Simulation summary

| formula | system | functional | remark | result |
|---|---|---|---|---|
| the reaction Al(CH3CH(CH2)CH3)3F* → Al(CH3CH(CH2)CH3)2F* + CH3CH(CH2)CH3* on Al/Ir-terminated IrAl(110) | - | RPBE//rev-vdW-DF2 | a bond is so stretched that an adsorbate may be little more than its pieces; the barrier may be far too high, as the path may not begin at the reactant's lowest pose; the path may not begin at the reactant's pose | activation barrier from the adsorbed reactant 0.76 eV |
| the reaction CCHCHCHCC* → CCHCHCHC* + C* on Rh(211) | - | optB88-vdW//rev-vdW-DF2 | the same calculation in rev-vdW-DF2 missed its lab check | activation barrier from the adsorbed reactant 1.25 eV |
| reaction Ru(CH2CHCHCH2)(PhEt)* → Ru(cyclo[C(CHCH3)CHCHCHCHCH])(CH2CHCHCH2)* + H* on Ru(0001) | PhEt: ethylbenzene | optB88-vdW//rev-vdW-DF2 | the same calculation in rev-vdW-DF2 missed its lab check | activation barrier from the adsorbed reactant 0.52 eV; energy of the transition state relative to the gas-phase reactant -2.74 eV |
| reaction Ti(cyclo[CCHCHCHCHCH])* → Ti* + cyclo[CCHCHCHCHCH]* on Si-terminated C49-TiSi2(021) (axes a < c < b) | - | r2SCAN+rVV10//rev-vdW-DF2 | the same calculation in rev-vdW-DF2 missed its lab check | activation barrier from the adsorbed reactant 2.14 eV |
| the reaction IrO(EtCp)* → IrO* + (EtCp)* on Ir(111) | - | optB88-vdW//rev-vdW-DF2 | the same calculation in rev-vdW-DF2 missed its lab check; a much lower path may exist; DFT didn't follow the whole path | activation barrier from the adsorbed reactant 1.08 eV |
| elementary step CH$_{2}$CCCCH* + * → CHCCCCH* + H* on Mo(110) | - | rev-vdW-DF2 | this method missed its lab check | activation barrier from the adsorbed reactant 0.52 eV |
| decomposition of the NH adsorbate to H and N adatoms on aluminum-terminated Al$_{3}$Ta(110) | - | rev-vdW-DF2 | this method missed its lab check | activation barrier from the adsorbed reactant 1.68 eV |
| decomposition of chemisorbed or physisorbed CH₂CNHC to surface-bound CH₂CNC and H on Co/Si-terminated CoSi(100) | - | rev-vdW-DF2 | this method missed its lab check | activation barrier from the adsorbed reactant 1.42 eV |
| decomposition of adsorbed CCC to adsorbed C2 and adsorbed atomic carbon on Al/Ni-terminated NiAl(110) | - | RPBE//rev-vdW-DF2 | - | activation barrier from the adsorbed reactant 1.18 eV |
| the reaction SiClOC(CH3)(CHC(CH3)(O))* → SiOC(CH3)(CHC(CH3)(O))* + Cl* on Si-terminated MnP-type RhSi(011) (axes b < a < c) | - | rev-vdW-DF2 | this method missed its lab check | activation barrier from the adsorbed reactant 0.46 eV |
| the reaction Ti(CH3)2Cp2* → Ti(CH3)2(Cp)* + (Cp)* on Al-terminated Al3Ti(110) | - | rev-vdW-DF2 | this method missed its lab check; it probably has a faster way to split; only an estimate, as no saddle converged | activation barrier from the adsorbed reactant 1.95 eV; energy of the transition state relative to the gas-phase reactant 1.30 eV |
| reaction CoCp(CO)2* → Co(cyclo[CCHCHCHCH])(CO)2* + H* on Si-terminated CoSi2(111) precovered with 16.1 Si per nm² | 1.49 nm² cell | optB88-vdW//rev-vdW-DF2 | the same calculation in rev-vdW-DF2 missed its lab check on clean surfaces' barriers; the barrier may be too high, as the path starts above the reactants' lowest state; the barrier may be too low, as DFT didn't follow the whole path | activation barrier from the adsorbed reactant 0.90 eV; energy of the transition state relative to the gas-phase reactant -0.07 eV |